N on O's site near the interface of SiO2 on Si(001), 0.3 Å into the Si from interface 2, at a site bonded to 2 Si, Fermi level at the VBM of Si, against N2 molecules and O2 molecules by HSE06 hybrid DFT (remark: one site in one model; not checked against measurements) → defect formation energy E_f for q = 0 4.25 eV, defect formation energy E_f for q = -1 4.60 eV
H-terminated Ge(111) (one H per surface Ge atom), etch step (*Ge)SiH2Cl + HF(g) → *GeH + SiH2ClF(g) (HF breaking the last Si-Ge back bond), 1.25 nm² slab model by transition-state theory on RPBE//r²SCAN+rVV10 (remark: r2SCAN+rVV10 missed its lab check on barriers) → log10 of the forward rate per vacant site (s⁻¹) from the gas at a reactant partial pressure of 1 Torr and 25 °C -21.9, log10 of the forward rate per vacant site (s⁻¹) from the gas at a reactant partial pressure of 1 Torr and 250 °C -11.4, log10 of the forward rate per vacant site (s⁻¹) from the gas at a reactant partial pressure of 1 Torr and 600 °C -5.7
surface-fluorinated monoclinic HfO2(-111) (F coverage: 18.3 atoms/nm²), etch step *HfF4 + *O + HF(g) + HF(g) → *HfF4-F + *O-H + HF(g) (HF splitting its H-F bond over HfF4 and O, with a second HF as the proton's relay), initial Hf site coordination: 3 O at 1.96/1.98/2.22 Å + 4 F at 2.01/2.05/2.14/2.34 Å, A_cell = 1.31 nm² by HSE06-D3(BJ)//r²SCAN+rVV10 (remark: not checked against measurements; the product is barely a minimum; the surface is metastable, as it has a lower form) → ΔE from separated reactants to adsorbed products, prior to desorption 0.23 eV
amorphous In-Ga-Zn oxide (In:Ga:Zn = 2:1:2), O atom (bonded to 4 In at 2.10 to 2.29 Å), defect-free, quenched sample 5 by LAK on r²SCAN geometries (remark: such values missed their lab check; a learned potential made the glass) → ¹⁷O quadrupolar coupling constant C_Q -2.58 MHz